First-principles data

Crystal, Space group, Theory, Elastic Debye temperature [K], expt.
AuLi3Se2, R-3c, GGA-PBEsol, 216.3, -
PbMgSSe, R3m, GGA-PBEsol, 267.0, -
AgMoZr2, P4/mmm, GGA-PBEsol, 254.8, -
IrPd, P-6m2, HSE12, 234.5, -
ScZn2In, P4/mmm, GGA-PBEsol, 330.0, -
Al4CO4 (aluminium tetraoxycarbide), I-4, HISS, 729.8, -
NbB (niobium monoboride), Pnma, GGA-PBEsol, 769.8, NbB (Cmcm): Debye temperature 566 K (0 K)
Cd5S2Se2Te, Imm2, GGA-PBEsol, 187.5, -
AlZnPdRh, P4mm, HSE, 391.7, -
CdRbK3As2, R3m, GGA-PBEsol, 159.4, -
ScLu3B8, P6/mmm, PET-OMat-S (machine-learned potential), 670.0, -
Tl2AgNaS2Se2, C2, GGA-PBEsol, 145.3, -